At the PBEsol+D3 level, SrMgSe2 (R-3m, rhombohedral) (-1.5% (0001) biaxial strain) shows a theoretical smallest direct gap of 2.539 eV.
According to GW (G0W0@PBE), OsTeSe (Pmn2_1, orthorhombic) (cell parameters taken from FeTeSe) has a theoretical smallest direct gap of 1.220 eV.